Simulation summary

* triclinic C$_2$H$_6$N$_{10}$S$_2$ [P$\bar{1}$], at a pressure of 1.5 GPa: DD-PBE0 theoretical band-gap energy 4.2 eV
* tetragonal Ba$_2$BiN$_4$V [P4mm], at a pressure of 16 GPa: rSCAN density of states within about 0.2 eV of the Fermi energy 0.193 states/eV per atom
* rhombohedral Hg$_2$Mg$_2$Te$_5$Zn [R3m], ordered R3m structure with 25% unlike-atom pairs: PET-OMAD-S (machine-learned potential) cell volume per atom 33 Å³/atom
* orthorhombic Ir$_2$NiPb$_2$SiTi$_3$ [Amm2]: PBEsol ΔH$_f$ -0.4 eV atom⁻¹
* monoclinic Au$_3$O$_6$Y [C2/m]: MACE-MPA-0+D3(BJ) (machine-learned potential) G$_{Hill}$ 34.48 GPa, E$_{Hill}$ 93.58 GPa, Poisson's ratio (Voigt–Reuss–Hill average) 0.357, polycrystalline longitudinal elastic wave velocity v$_l$ 4.119 km s⁻¹, polycrystalline shear wave velocity 1.942 km s⁻¹, Debye temperature (elastic) 269.4 K
* orthorhombic Fe$_2$Rh$_5$Si [Pbam]: PBEsol cell volume per atom 13 Å³/atom
* trigonal Mg$_2$PbSe$_2$SnTe$_2$ [P3m1], (0001)-plane biaxial strain: -2%: HSE06 length of lattice vector a 4.173 Å, cell parameter along the c axis 16.49 Å, density ρ 5.260 g/cm^3, average nearest-neighbor distance ⟨d$_{NN}$⟩ 2.744 Å, shortest Mg–neighbor distance in the first coordination shell 2.541 Å, distance from magnesium to the furthest atom in its first coordination sphere 2.923 Å
* Co2Ni2AgAl5 [P2/m], at 2 GPa: optB88-vdW density of states within about 0.2 eV of the Fermi energy 0.490 states/eV per atom
* tetragonal Fe$_2$MgMnN [P4/mmm], (001)-plane biaxial strain: +1%: sX-LDA total magnetic moment per atom 2.1 μB per atom
* ZrTiPd2Si4 [Pm]: r²SCAN cell volume per atom 16 Å³/atom
* Ruddlesden–Popper Li$_2$Nb$_2$O$_7$Sr [I4/mmm], (001)-plane biaxial strain: +1%: r²SCAN E$_{strain}$ 2.412 meV/atom, avg. in-plane stress (+ = tension) 3.423 GPa
* cubic In$_3$S$_4$ [Fd$\bar{3}$m], (001)-plane biaxial strain: -1%: r²SCAN (remark: doubtful) E$_{strain}$ 0.865 meV/atom